Computed values

We ran HSE06 on r2SCAN geometries on an O atom (bonded to 3 Ga at 1.86 to 2.03 Å) in amorphous In-Ga oxide (In:Ga = 1:5) (defect-free, quenched sample 8) (remark: such values missed their lab check; a learned potential made the glass) and found that its ¹⁷O NMR quadrupolar coupling parameter C_Q is 4.53 MHz.

When an O atom (bonded to 2 In and 2 Zn; 2.51 Å from the defect) at interstitial H (charge -1; as H on metal; nearest metals Zn at 1.8 Å, In at 1.9 Å, Ga at 2.6 Å, Ga at 3.0 Å and In at 3.0 Å) in a-In–Ga–Zn–O with cation ratio In:Ga:Zn = 3:2:1 is calculated with HSE06 on r2SCAN geometries (remark: such values missed their lab check; a learned potential made the glass; usually not the lowest form at this charge), the ¹⁷O NMR quadrupolar coupling parameter C_Q is -2.65 MHz.